DFT results

With r²SCAN+rVV10, we obtain for a free-standing (001) film of 6 cation layers cut from polar orthorhombic (Pca21) Hf0.5Zr0.5O2 (polar axis c, Hf and Zr in alternate planes, 1×2 cell, with 2 × (OH⁻ added on the positive face and H⁺ added on the negative face), doped with 1 Si for Hf per 53 Å² cell, dopants in the outermost cation layer at the polarization's positive face) (remark: not checked against measurements) a solution energy (taking up α-cristobalite and giving off monoclinic HfO2) of 0.017 eV per Si. Calculations on a freestanding (-111)-oriented monoclinic HfO2 (P21/c) thin film with a thickness of 6 cation layers (bare, doped with 1 Si for Hf per 44 Å² cell, dopants in the outermost cation layer) with one-shot HSE06 on r²SCAN+rVV10 orbitals and geometries (remark: not checked against measurements) yield a solution energy (taking up α-cristobalite and giving off monoclinic HfO2) of 1.114 eV per Si.